## O* on clean Cu(111), coverage of 1.14 nm⁻²
rev-vdW-DF2 results
shortest O-Cu bond length between adsorbate and surface: 1.89 Å